PBEsol run on NiCuAl (Imm2, no. 44), (110) face, slab thickness = 10.5 Å (remark: doubtful: it includes the strain energy of another functional's geometry) finished: E_surf = 1.7 J m⁻²